Computed values

formula, space group, case, method, remark, substitution energy [eV]
MnCa2SbO6, P21/m, "Pt atom occupying a Mn lattice site, 1 of 4 replaced", r2SCAN+rVV10, not the ground state; doubtful: it includes the strain energy of another functional's geometry, 4.84
Pb7STe6, P-1, "Al atom occupying a Pb lattice site (site 4 of 4), 1 of 14 replaced", rMS-RPBEl, doubtful: it includes the strain energy of another functional's geometry, 0.25